[PBE+D3] C₂S₄F₂ in P1̄: volume per atom = 19.4 Å3/atom